Simulation summary

## the aqueous conversion of [Zn(C2HO4)(H2O)4]⁺ (octahedral, singlet, ligand bound by 2 carboxyl O, protonated at carboxyl O) to [Zn(C2HO4)(H2O)5]⁺ (octahedral, singlet, ligand bound by 1 carboxyl O, protonated at carboxyl O), balanced by liquid water; ligand, in any protonation state: oxalate
ωB97M-V/SMD//B3LYP-D4 with no outer waters results
remark: not checked against measurements
standard Gibbs energy change at 25 °C: 8.5 kJ/mol

## the aqueous conversion of [CeF4(OH)(H2O)]²⁻ (octahedral, doublet) to [CeF4(OH)]²⁻ (trigonal bipyramidal, doublet), balanced by liquid water
ωB97M-V/SMD//B3LYP-D4 with 12 explicit outer waters and a learned potential's vibrations results
remark: not checked against measurements; unsure by about 10 kJ/mol
standard Gibbs energy change at 25 °C: 15.0 kJ/mol

## the aqueous conversion of [Co(C2H8N2)(OH)(H2O)2]⁺ (trigonal bipyramidal, quartet, ligand bound by 2 amine N) to [Co(C2H8N2)(OH)(H2O)]⁺ (tetrahedral, quartet, ligand bound by 2 amine N), balanced by liquid water; ligand, in any protonation state: ethylenediamine
ωB97M-V/SMD//B3LYP-D4 with no outer waters results
remark: not checked against measurements
standard Gibbs energy change at 25 °C: 3.4 kJ/mol

## aqueous conversion of [Ru(C6H6O7)(H2O)4]⁺ (octahedral, doublet, ligand bound by 1 alcohol O and 1 carboxyl O, protonated at carboxyl O ×2) to [Ru(C6H6O7)(H2O)3]⁺ (octahedral, doublet, ligand bound by 1 alcohol O and 2 carboxyl O, protonated at carboxyl O ×2), balanced by liquid water; ligand, in any protonation state: citrate
r2SCAN-D4/SMD//B3LYP-D4 with no outer waters results
remark: not checked against measurements
standard Gibbs energy change at 25 °C: -10.0 kJ/mol

## aqueous conversion of [Ti(H2PO2)(OH)3(H2O)2] (distorted octahedral, singlet, ligand bound by 1 O) to [Ti(H2PO2)(OH)3] (tetrahedral, singlet, ligand bound by 1 O), balanced by liquid water; ligand, in any protonation state: hypophosphite
PBE0-D3(BJ)/SMD//B3LYP-D4 with no outer waters results
remark: not checked against measurements
standard Gibbs energy change at 25 °C: 6.9 kJ/mol

## aqueous conversion of [Cu(H2O)6]²⁺ (octahedral, doublet) to [Cu(H2O)4]²⁺ (square planar, doublet), water in the balanced reaction taken as liquid
LC-ωPBE-D3(BJ)/SMD//B3LYP-D4 with no outer waters results
remark: not checked against measurements
standard Gibbs energy change at 25 °C: 23.6 kJ/mol

## aqueous conversion of [Co(C4H4O5)(H2O)3] (octahedral, quartet, ligand bound by 1 alcohol OH and 2 carboxyl O, protonated at coordinated alcohol O) to [Co(C4H4O5)(H2O)5] (octahedral, quartet, ligand bound by 1 carboxyl O, protonated at alcohol O), balanced by liquid water; ligand, in any protonation state: L-malate
ωB97M-V/SMD//B3LYP-D4 with 12 explicit outer waters and a learned potential's vibrations results
remark: not checked against measurements; unsure by about 10 kJ/mol
standard Gibbs energy change at 25 °C: 7.0 kJ/mol

## aqueous conversion of [Ni(C6H8N3O2)(H2O)3]⁺ (octahedral, triplet, ligand bound by 1 amine N, 1 carboxyl O and 1 ring N, protonated at ring N) to [Ni(C6H8N3O2)(H2O)4]⁺ (octahedral, triplet, ligand bound by 1 amine N and 1 ring N, protonated at ring N), balanced by liquid water; ligand, in any protonation state: L-histidinate
r2SCAN-D4/SMD//B3LYP-D4 with no outer waters results
remark: not checked against measurements
standard Gibbs energy change at 25 °C: 19.9 kJ/mol

## aqueous conversion of [Ti(OH)4(H2O)]⁻ (trigonal bipyramidal, doublet) to [Ti(OH)4]⁻ (tetrahedral, doublet), water in the balanced reaction taken as liquid
ωB97M-V/SMD//B3LYP-D4 with no outer waters results
remark: not checked against measurements
standard Gibbs energy change at 25 °C: 4.9 kJ/mol

## the aqueous conversion of [BiF(H2O)7]²⁺ (dodecahedral, singlet) to [BiF(H2O)5]²⁺ (pentagonal pyramidal, singlet), balanced by liquid water
LC-ωPBE-D3(BJ)/SMD//B3LYP-D4 with no outer waters results
remark: not checked against measurements
standard Gibbs energy change at 25 °C: 2.4 kJ/mol

## aqueous conversion of [Hg(NH3)(OH)(H2O)2]⁺ (distorted seesaw, singlet) to [Hg(NH3)(OH)]⁺ (linear, singlet), water in the balanced reaction taken as liquid
ωB97M-V/SMD//B3LYP-D4 with no outer waters results
remark: not checked against measurements
standard Gibbs energy change at 25 °C: -7.7 kJ/mol

## aqueous conversion of [Ba(HPO4)(H2O)8] (capped square antiprismatic, singlet, ligand bound by 1 phosphoryl O, protonated at phosphoryl O) to [Ba(HPO4)(H2O)6] (dodecahedral, singlet, ligand bound by 1 phosphoryl O and 1 phosphoryl OH, protonated at coordinated phosphoryl O), balanced by liquid water; ligand, in any protonation state: phosphate
r2SCAN-D4/SMD//B3LYP-D4 with no outer waters results
remark: not checked against measurements
standard Gibbs energy change at 25 °C: 10.4 kJ/mol